First-principles data

PBEsol gives WAu5ZnPd (space group Fmm2) (remark: doubtful: the cell and its end members may not have kept one structure) an energy of mixing from WAu5Pd2 and WAu5Zn2 in the Fmmm structure of -22.68 meV/atom.